Calculated properties

compound  space group  system  functional  remark  result
Ti9WGe6  Amm2  neutral Ge vacancy (site 4 of 4), 32-atom cell  PBEsol  -  near-Fermi-level density of states (DOS, window half-width ≈ 0.4 eV) 0.825 states/eV per atom
Eu₂Cl₃F  Pn3̄m, no. 224  -  PBE  doubtful: it includes the strain energy of another functional's geometry  energy relative to the composition-weighted average of EuF₂ and EuCl₂ in their Fm3̄m forms 113.9 meV/atom